Calculated properties

| crystal | system | method | remark | result |
|---|---|---|---|---|
| free-standing (101) slab of tetragonal (P42/nmc) ZrO2 with 5 cation layers | indexed using lattice parameters 3.6, 3.6 and 5.2 Å, applied biaxial strain of +1.5%, nothing adsorbed | one-shot HSE06 on r²SCAN+rVV10 orbitals and geometries | not checked against measurements; it may have no barrier to the lower form; only metastable; the k-mesh can miss a band edge | electron affinity (from the bulk band edge, mean of both faces) 2.44 eV |
| Al3Sc (L12, Cu3Au structure type), Σ5 (210)[001] symmetric tilt GB, Ta on Al site | Al-site substitution, d = 3.9 Å from the GB plane, GB area per solute 1.12 nm² | r2SCAN meta-GGA | not checked against measurements | segregation energy from a substitutional site in bulk Al3Sc (negative if bound) -0.45 eV |
| the gas-phase ion-pair formation e⁻ + BCl3(SMe2) → BCl3⁻ + Me2S⁺ + e⁻ | - | r²SCAN-D4//ωB97X-D3(BJ) | not checked against measurements | thermochemical threshold energy at 0 K 8.40 eV |
| Si(nPr)Cl3 adsorbed on Mo(110), with half a layer of O in threefold hollows (2×1) | coverage 0.89 per nm², reacted: split into SiC3H7Cl2 (on O) and Cl (on Mo), 1 Si-Cl bond opened | rev-vdW-DF2 | not checked against measurements; other products may be lower | reactive adsorption energy from the gas (negative if exothermic) -1.96 eV |
| hydrogenated amorphous silicon carbonitride (SiCN:H) with 21% H (modelled as Si46N32C26H28) | one Ne atom, at one cell's lowest site, centred 2.6 Å from the nearest atom of the undisturbed glass, closest contact Ne to H 2.61 Å | r²SCAN+rVV10 | not checked against measurements; the glass is a bond-switching model | solution energy (from the free gas, negative if bound) -0.15 eV; zero-point correction to the solution energy 0.01 eV |
| C_O in a stack of (010)-oriented m-ZrO2 between (001)-oriented TiN electrodes with an O excess of 5.5 nm⁻² | monoclinic ZrO2 region, 10.0 Å away from the last atomic plane of the electrode at interface 1, bonded to 3×Zr, 9.2×10¹³ cm⁻² | r2SCAN meta-GGA | one site in one model | charge state at the electrode's Fermi level -1 e; number of Bader electrons that the electrode gains from the defect -0.34; Bader charge of the C atom -1.42 e; length of the C atom's shortest bond, to Zr 2.08 Å |
| the gas-phase reaction Al(CH3CH(CH2)CH3)2(Me-amd) → Al(CH3CH(CH2)CH3)(Me-amd)(CH3) + CH3CHCH2 | Me-amd: N,N'-dimethylacetamidinate | PBE0-D3(BJ) | - | magnitude of the transition state's imaginary frequency 415 cm-1; C-C distance in the transition state (breaking bond) 2.226 Å; Al-C distance in the transition state (breaking bond) 2.07 Å; Al-C distance in the transition state (forming bond) 2.218 Å |
| C substituting for one Ni atom at a depth of 0.2 Å in Al/Ni-terminated NiAl(110) | relaxed C position: off-site | r²SCAN+rVV10 on rescaled rev-vdW-DF2 geometries | the same calculation in rev-vdW-DF2 missed its lab check on pure metals | substitution energy (C taken from gaseous CH4 minus 2 H2, Ni returned to ferromagnetic solid Ni) 3.86 eV; segregation energy (from the like site 4.2 Å deep, negative if this site is favored) -1.12 eV |
| rhombohedral InGaZnO4 (R3m) with Sn substituting for 11.1% of the Ga (1.4×10²¹ dopants per cm³) | Ga and Zn on separate crystal planes, periodically arranged neutral dopants, cell fixed to the undoped r2SCAN one, spin-orbit interaction omitted | HSE06 on r²SCAN geometries | not checked against measurements | dopant scattering potential for electrons (rms matrix element times cell volume, between states 0.73 Å⁻¹ apart and 1.51 eV from the band edge) 140 eV Å³ |
| displacement of 2 H2O from [Ba(H2O)9]²⁺(aq) by C4H4O6²⁻(aq) to form [Ba(C4H4O6)(H2O)7](aq) | ligand, in any protonation state: L-tartrate | ωB97M-V/SMD//B3LYP-D4 with no outer waters | this method missed its lab check; the method's mean absolute error on like measurements is 8.1 log units | log10 of the binding constant at 25 °C 2.5; standard Gibbs energy of reaction at 25 °C -14.0 kJ/mol |
| fragmentation of adsorbed CHCCHCCH into CHCCH and CHC adspecies on Al-terminated RuAl(100) | - | harmonic transition-state theory on optB88-vdW//rev-vdW-DF2 | the same calculation in rev-vdW-DF2 missed its lab check on barriers; no saddle was found on the path | log10 of the forward rate constant in s⁻¹ (200 °C) -4.2; log10 of the forward rate constant in s⁻¹ (300 °C) -1.0; log10 of the forward rate constant in s⁻¹ (400 °C) 1.3; log10 of the backward rate constant in s⁻¹ (300 °C, per site at unit coverages) 4.2 |
| otherwise clean Si0.75Ge0.25(001)-2×1, strained to the lattice of Si (−1.0%) | reaction H* + H* → H2(g) (recombinative desorption) at the two atoms of one dimer (Ge-H and Ge-H), 2.36 nm² cell | HSE06-D3(BJ)//r²SCAN+rVV10 | not checked against measurements; one random arrangement of the alloy; other bonds change too; the surface rearranged as it relaxed | reaction energy (to the separated products) 1.25 eV; reaction energy (to the adsorbed products, before desorption) 1.14 eV; desorption energy of the gaseous product 0.11 eV |